Au$_2$BiP$_2$ (C2/m, monoclinic) by r2SCAN+rVV10 => frequency of ²⁰⁹Bi's highest NQR line 59.9 MHz
Bi$_2$BrCl (C2/m, monoclinic) by DFT (r2SCAN) => frequency of ²⁰⁹Bi's highest NQR line 279.9 MHz
BiGaBr4 (C2/m) by r2SCAN+D4 => frequency of ²⁰⁹Bi's highest NQR line 238.0 MHz
Bi2Sb2Br3Cl (Pm) by r2SCAN+D4 => frequency of ²⁰⁹Bi's highest NQR line 261.7 MHz
Bi$_2$ClI (Cm, monoclinic) by DFT (r2SCAN) => frequency of ²⁰⁹Bi's highest NQR line 296.1 MHz
Bi$_2$NaRb$_4$ (R$\bar{3}$m, rhombohedral) by r2SCAN+rVV10 => frequency of ²⁰⁹Bi's highest NQR line 187.19 MHz